Relaxed structures from a DFT study of the aqueous cleavage of the Si-O bond of SiF3-OAs(OH)2 (a cluster model of arsenic-doped oxide) by acid hydrolysis with H3O⁺; 3 further explicit waters

They can include metastable forms and fragments. Learned potentials proposed many of the starting structures.

An intermediate (1 As, 3 F, 11 H, 7 O and 1 Si atoms, charge +1, singlet), relaxed in B3LYP-D4 in a continuum of water:
23
pbc="F F F"
O -0.559 0.578 -3.454
As -0.975 1.106 -1.804
O -1.235 -0.775 -1.166
O 0.719 1.144 -1.331
Si 1.534 1.748 -0.001
F 2.84 2.688 -0.269
F 2.551 0.374 -0.03
F 0.559 3.133 0.085
O 1.038 -1.87 -0.352
O 0.162 -1.065 1.973
O -2.349 -0.79 1.26
O 1.071 1.304 1.56
H -1.358 0.567 -4.012
H -1.744 -0.783 -0.3
H 1.761 -1.21 -0.429
H 1.399 -2.732 -0.613
H -0.362 -1.243 -0.976
H -0.833 -0.977 1.816
H 0.515 -1.559 1.163
H -2.778 0.041 1.528
H -2.976 -1.498 1.485
H 0.549 -0.117 1.88
H 0.472 1.937 1.986
